DFT results

Task: estimate the PET-OMat-S (machine-learned potential) result for Fe3Co2Ni7 in C2, no. 5.
Answer: V/N 11.0 Å3/atom

Task: estimate the PBEsol result for Hf4FeZn3 in P4/mmm, no. 123 (spins ferromagnetic).
Answer: V/N 16.7 Å3/atom